First-principles data

An added W atom (bonded to 5 O at 1.74 to 2.22 Å; 6.2 Å into the amorphous InGaZnO4 from the interface) at W on Ga's site with added H (charge +4; 6.8 Å into the amorphous InGaZnO4 from the interface) in a stack of SiO2 on InGaZnO4 (both amorphous) was studied in HSE06 (remark: one small model of the interface; includes a wider rearrangement of the stack; an unsure alignment), where its net charge on W from ground-state IAO population analysis equals 2.02 e.